[GGA-PBEsol] Ge2Nb3SiW3 in P-62m, #189: density of electronic states g(E) within roughly 0.2 eV on either side of the Fermi level = 0.376 states/eV per atom, Hill shear modulus = 115.5 GPa, isotropic Young's modulus in the Voigt–Reuss–Hill (VRH) scheme = 298.1 GPa, elastic constant C11 = 390.4 GPa, elastic constant C12 = 169.1 GPa, elastic constant C13 = 173.5 GPa